Calculated properties

NaYPu₂S₄ (sodium yttrium plutonium sulfide) in P2/m, no. 10; r2SCAN; formation energy from the elements: -2.12 eV/atom
C23H28N2O5 in C2; r2SCAN+rVV10; mh* along b: 2.5 m₀
V₅Si₃B in P6₃/mcm, no. 193; r2SCAN; unscreened plasma frequency: 2.93 eV; root mean square (RMS) electron velocity on the Fermi surface: 2.61 ×10⁵ m/s; product of resistivity and mean free path: 16.0 ×10⁻¹⁶ Ω m²; ħω_p,min: 2.73 eV; plasma frequency along the direction where it is highest: 3.28 eV; best-axis ρλ: 13.4 ×10⁻¹⁶ Ω m²
PdInTiTe3 in P21/m; r2SCAN+rVV10; formation energy from the elements: -0.56 eV/atom
Zr3CBiN in P-3m1; r2SCAN; zirconium 4d density of states at the Fermi energy per eV per zirconium atom: 0.63; carbon 2p density of states at the Fermi energy per eV per carbon atom: 0.077; bismuth 6s density of states at the Fermi energy per eV per bismuth atom: 0.033; bismuth 6p density of states at the Fermi energy per eV per bismuth atom: 0.39; nitrogen 2p density of states at the Fermi energy per eV per nitrogen atom: 0.12
CuRhS₂O₈ in C2/m, no. 12; r2SCAN; elastic stiffness constant C11: 117 GPa; elastic stiffness constant C12: 50.5 GPa; elastic stiffness constant C13: 32.6 GPa; elastic stiffness constant C22: 181 GPa; elastic stiffness constant C23: 73.9 GPa; elastic stiffness constant C33: 86.8 GPa
Ba₂AgGaSe₅ (barium silver gallium selenide) in Cmc2₁, no. 36; r2SCAN+rVV10; energy above the convex hull: 81 meV per atom; cohesive energy: 3.94 eV/atom; ρ: 5.63 g/cm^3
Na₂HgGaF₈ (sodium mercury gallium fluoride) in Cmmm, no. 65; r2SCAN; EFG Vzz (Na): -0.22 ×10²¹ V/m²; ηQ(Na): 0.26; Na quadrupolar coupling constant CQ (absolute value): 0.556 MHz; highest ν_NQR(Na): 0.281 MHz; EFG Vzz (Ga): -8.16 ×10²¹ V/m²; ηQ(Ga): 0.49
intermetallic Sc₃TaRu₄ in I4/mmm, no. 139, 99Ru Mössbauer spectrum; r2SCAN; Ru Mössbauer isomer shift with respect to ruthenium metal: -0.08 mm/s; eQV_zz(Ru): -0.04 mm/s; EFG Vzz (Ru): -0.57 ×10²¹ V/m²; ηQ(Ru): 0.39
La3Al4Ge4 in C2/m; r2SCAN; imaginary part of the interband dielectric function at 3 eV: 16; imaginary part of the interband dielectric function at 5 eV: 8.3
intermetallic SrCu₆Ga₄ in P6̄m2, no. 187; r2SCAN; Bader partial charge averaged over Sr sites: 1.34 e; Bader partial charge averaged over Cu sites: -0.19 e; Bader partial charge averaged over Ga sites: -0.05 e
Ca₂GaGe (calcium gallium germanide) in P2₁/m, no. 11; r2SCAN; EFG Vzz (Ga): 2.59 ×10²¹ V/m²; ηQ(Ga): 0.43; Ga quadrupolar coupling constant CQ (absolute value): 10.7 MHz; highest ν_NQR(Ga): 5.51 MHz; EFG Vzz (Ge): 1.82 ×10²¹ V/m²; ηQ(Ge): 0.02
intermetallic CoRh₂PtAl₄ in R3̄m, no. 166; r2SCAN; formation energy from the elements: -0.96 eV/atom
intermetallic Sr₅Ca₂ in C2/c, no. 15; r2SCAN; relative change in magnetic moment per unit volumetric strain, (dM/M)/(dV/V): -0.71; modulus of hydrostatic compression: 13.3 GPa
AlCrF₆ (aluminum chromium fluoride) in P3̄1c, no. 163; HSE06; calculated minimum direct band gap: 5.94 eV
Sn₂La₅NTe in P4/mmm, no. 123; r2SCAN+rVV10; magnetic polarization J: 0.015 T; electron spin polarisation at εF: 10 %